Computed values

At the HSE level, a (0001)-oriented slab of Sn3Ni2 (thickness ~11 Å, Co replacing the outermost Ni atoms) shows a magnetic moment of 0.2 μB/atom.

At the GGA-PBEsol level, CoIr2Mn (100) in I-4m2 (thickness t = 7.3 Å) (remark: doubtful) shows a magnetic moment of 0.7 μB/atom.